DFT results

With PBE, we obtain for Sr₃HfZr₂O₉ [Cmmm, #65] a calculated E_gap of 3.36 eV. Calculations on Cs₂LiSbCl₆ [P4/mmm, #123] (P4/mmm configuration, 67% heteroatomic pairs) with PBEsol yield a crystallographic density Dx of 3.523 g cm⁻³ and a mean nearest-neighbour (NN) spacing of 2.824 Å. With rigid-ion Morse (force field), we obtain for Mg₄Zn₃O₇ [R3̄m, #166] an average volume per atom of 9.3 Å³/atom. With PBE, we obtain for MnFe2Co4Ni5 [Pmm2] (+1.6% biaxial strain in the (001) plane, other dimensions held) a N(E) within ~0.4 eV of EF of 1.024 states/eV per atom, a spin polarization P close to the Fermi level of -42.81 %, a highest spin moment of any atom of 3.146 μ_B and a half-trace of the in-plane stress tensor (compression negative) of 6.035 GPa.